First-principles data

Ru3WV4 (space group Pmmm) by r²SCAN -> mean atoms-in-molecules (AIM) basin volume for V 9.5 Å3, mean atoms-in-molecules (AIM) basin volume for W 17.7 Å3, mean atoms-in-molecules (AIM) basin volume for Ru 17.8 Å3